Simulation summary

Q: What does vdW-DF2 give for Ge2LaNbO6 (space group #146) (remark: doubtful: it relaxed to a cell whose proportions differ from the given one's by over 8%)?
A: The mean atomic volume is 16 Å^3/atom.

Task: estimate the revTPSS result for MoRuIrO6 (space group #156) (ε_biax = +1% in the (0001) plane).
Answer: mean density of states in a window of roughly ±0.2 eV centred on E_F 0.253 states/eV per atom, spin polarisation of the electronic states near the Fermi level 0.38 % and largest single-site spin moment (m_max) 1.650 Bohr magnetons

Task: estimate the GGA-PBEsol result for SrLaF5 (space group #15).
Answer: E_form -4.0 eV per atom

Task: estimate the MACE-MPA-0 (machine-learned potential) result for RbBaP (space group #194).
Answer: bulk modulus B_0 31 GPa

Task: estimate the PET-MAD-S 1.6 (machine-learned potential) result for Au2B (space group Pnnm) (remark: doubtful: it relaxed to a cell whose proportions differ from the given one's by over 8%).
Answer: mean atomic volume 15 Å^3/atom

Task: estimate the r2SCAN+rVV10 result for Sn3PbCl4I4 (space group #1).
Answer: E_form -1.0 eV per atom

Task: estimate the MEAM (force field) result for V5Pd (space group #65) (at 1.5 GPa) (remark: doubtful: it relaxed to a cell whose proportions differ from the given one's by over 8%).
Answer: wavenumber of the lowest-lying optical phonon at the Brillouin zone centre (negative if imaginary) 141.4 cm^-1

Q: What does GGA-PBEsol give for ordered Sn0.25Si0.75 (space group #164) (+3% uniaxial deformation along [0001])?
A: The wavenumber of the lowest-lying optical phonon at the Brillouin zone centre (negative if imaginary) is 47.82 cm^-1, the average lattice thermal conductivity at 300 K is 39.26 W/(m·K), the lattice thermal conductivity perpendicular to the c axis at 300 K is 45.91 W/(m·K), the phonon thermal conductivity along the c-axis at 300 K is 25.94 W/(m·K) and the direction-averaged lattice contribution to the thermal conductivity at 300 K with every element isotopically pure is 43.98 W/(m·K).

Q: What does HSE06 hybrid DFT give for Hf3Ti6CN2 (space group C2/m)?
A: The mean density of states in a window of roughly ±0.4 eV centred on E_F is 0.428 states/eV per atom.

Task: estimate the HISS result for Zr6GaSb (space group #200) (with the lattice vectors of Ta6GaSb).
Answer: calculated energy band gap 0.0 eV

Q: What does GGA-PBEsol give for TiTaWAg (space group #99) (with the lattice vectors of TiTaWRu)?
A: The bulk resistivity × MFP, basal plane is 8.647 10⁻¹⁶ Ω m² and the c-axis resistivity–mean free path product is 7.679 10⁻¹⁶ Ω m².

Q: What does DD-RSH-CAM give for ScAlCO (space group #186) (+1.6% uniaxial deformation along [1-100])?
A: The calculated lowest direct band-gap energy E_dir is 3.664 eV.

Q: What does r2SCAN meta-GGA give for ordered AlP0.5Sb0.5 (space group #26) (at 2 GPa)?
A: The a is 4.062 Å, the b-axis length is 7.052 Å, the unit-cell edge length c is 6.697 Å, the density is 3.579 g/cc, the mean NN distance is 2.431 Å and the shortest center-to-vertex distance in the Al coordination polyhedron is 2.360 Å.

Task: estimate the PBEsol+D3(BJ) result for H5NI2 (space group #44).
Answer: m_e* 0.31 mₑ

Task: estimate the RS-DDH result for YScInN3 (space group Imm2) (-1.5% biaxial strain in the (001) plane, other dimensions held).
Answer: calculated lowest direct band-gap energy E_dir 2.342 eV

Q: What does GGA-PBEsol give for MgZn2HgTe4 (space group #6)?
A: The E_form is -0.4 eV per atom.

Task: estimate the PET-MAD-S 1.6 (machine-learned potential) result for CsMgBeF5 (space group #1).
Answer: Hill-averaged shear modulus G_H 8.26 GPa, E_Hill 21.12 GPa, VRH Poisson's ratio 0.279, longitudinal sound speed in the polycrystalline material 2.990 km s⁻¹, speed of sound (shear waves, polycrystal) 1.656 km s⁻¹ and elastic Debye temperature θ_D 209.6 K

Task: estimate the HSE06 hybrid DFT result for MgYPd2 (space group #123).
Answer: calculated energy band gap 0.0 eV

Q: What does HSE06 hybrid DFT give for AsNbO4 (space group #88)?
A: The calculated energy band gap is 2.7 eV.

Task: estimate the PET-OMAD-S (machine-learned potential) result for HfWB2 (space group Amm2).
Answer: bulk modulus B_0 249 GPa

Task: estimate the vdW-DF2 result for delafossite PdCoO2 (ε_biax = +2.4% in the (0001) plane).
Answer: mean atomic volume 12 Å^3/atom

Task: estimate the HSE06+D3(BJ) result for HfZr2S2Se4 (space group P3m1).
Answer: calculated energy band gap 0.8 eV

Q: What does HSE06 hybrid DFT give for W3Pt6CoCu2 (space group #65)?
A: The mean atomic volume is 14 Å^3/atom.

Task: estimate the HSE06 hybrid DFT result for Sr2CaPbTe4 (space group #10) (+0.5% uniaxial deformation along [001]).
Answer: mean atomic volume 36 Å^3/atom

Q: What does HSE06 hybrid DFT give for In3AsS2 (space group #71) (remark: without LO-TO splitting)?
A: The highest Γ-point phonon frequency is 206 cm^-1.

Task: estimate the r2SCAN+rVV10 result for GeAs2Te4 (space group #166) (ε_biax = -1.2% in the (0001) plane).
Answer: wavenumber of the lowest-lying optical phonon at the Brillouin zone centre (negative if imaginary) -51.59 cm^-1

Q: What does r2SCAN+D3(BJ)-ATM give for BaSrSe2O6 (space group #148) (+1.5% uniaxial deformation along [1-100])?
A: The average high-frequency dielectric constant is 3.022 and the n_∞ (orientational average) is 1.738.

Q: What does DFT-LDA give for Sn3TiS2Se3 (space group P3m1)?
A: The mean density of states in a window of roughly ±0.2 eV centred on E_F is 0.435 states/eV per atom.

Q: What does r2SCAN+rVV10 give for Rh2AuGe (space group #123)?
A: The mean density of states in a window of roughly ±0.2 eV centred on E_F is 0.616 states/eV per atom and the average Fermi velocity is 3.196 10⁵ m/s.

Task: estimate the PET-OMat-S (machine-learned potential) result for CaPtP (space group #194).
Answer: mean atomic volume 20 Å^3/atom

Q: What does PET-OMat-S (machine-learned potential) give for Mg6LaTi (space group #123) (remark: not the ground state; without LO-TO splitting)?
A: The highest Γ-point phonon frequency is 271 cm^-1.

Task: estimate the r2SCAN+D3(BJ) result for 1T-vanadium diselenide (applied [1-100]–[11-20] shear of +3%).
Answer: total magnetic moment per atom 0.4 μB per atom